First-principles data

1. BaSb2B2O7 (R32, rhombohedral): hybrid DFT (HSE06) calculated bandgap energy 3.59 eV
2. NbFr2SeBr5 (I4mm, tetragonal): hybrid DFT (HSE06) V/N 38.6 Å³/atom